DFT results

1. tetragonal ordered CsLiSe0.5Te0.5 (space group P4mm): PBEsol+D3(BJ) volume 28.6 Å³ per atom
2. RuNi2Cu (space group P-6m2), -2.25% uniaxial strain along [1-100], other dimensions held: r²SCAN resistivity at 300 K 8.9 μΩ cm
3. rhombohedral Cd6MgSe6Te (space group R3m): TASK theoretical band gap 1.90 eV
4. trigonal ordered PtSe1.2Te0.8 (space group P3m1): HSE06+D3(BJ) elastic constant C33 84.22 GPa, elastic constant C44 58.35 GPa, Poisson's ratio (Hill average) 0.254